Calculated properties

Sc2Bi3SbTe9 [P1, No. 1], neutral Te monovacancy (VTe) (site 6 of 9), vs. pure elements, 30 atoms/cell | rVV10 | E_form: 1.85 eV
Sn2Ge3Se2Te3 [R3m, No. 160], neutral Se antisite on the Te site (SeTe) (next to 3 Ge), vs. pure elements, 40 atoms/cell | PBEsol | E_form: -0.25 eV
Ti6GaSn2 [P31m, No. 157], neutral Ga antisite on the Sn site (GaSn), vs. pure elements, 27 atoms/cell | SCAN+rVV10 (remark: doubtful: it includes the strain energy of another functional's geometry) | E_form: 0.14 eV
Rb3CoH6 [Fm-3m], neutral Co vacancy, 40-atom cell, from the pure elements | HSE06 (remark: doubtful: it includes the strain energy of another functional's geometry) | E_form: 4.63 eV
Rh2Au3Zn4 [P-3m1], neutral Rh-on-Au antisite (next to 6 Rh and 8 Zn), 36-atom cell, from the pure elements | PBEsol | E_form: -0.41 eV
CsPdO6I [P312, No. 149], neutral native Cs interstitial (Cs_i), vs. pure elements, 27 atoms/cell | r2SCAN | E_form: -1.61 eV
Ca2Zn3InGa4 [P-4m2, No. 115], neutral interstitial H (H_i), vs. pure elements, 30 atoms/cell | PBEsol (remark: doubtful: it relaxed to a cell whose proportions differ from the given one's by over 8%) | E_form: 0.24 eV
LaZrGe [P4/nmm, No. 129], neutral native Zr interstitial (Zr_i), vs. pure elements, 24 atoms/cell | PBEsol | E_form: 2.01 eV
Ti6Rh7Al16 [Fm-3m], neutral Mg interstitial, 29-atom cell, from the pure elements | LDA (remark: doubtful: it includes the strain energy of another functional's geometry) | E_form: -0.65 eV
HfZrAsP [P-6m2, No. 187], neutral Hf monovacancy (VHf), vs. pure elements, 32 atoms/cell | optB88-vdW (remark: doubtful: it includes the strain energy of another functional's geometry) | E_form: 3.13 eV
Ga3Al3PAs5 [P1, No. 1], neutral Ga antisite on the Al site (GaAl) (site 2 of 3), vs. pure elements, 24 atoms/cell | HSE06 (remark: doubtful: it includes the strain energy of another functional's geometry) | E_form: 0.33 eV
K2YBiS4 [P2/m], neutral K vacancy (site 1 of 2), 32-atom cell, from the pure elements | r2SCAN+D3(BJ)-ATM | E_form: 3.64 eV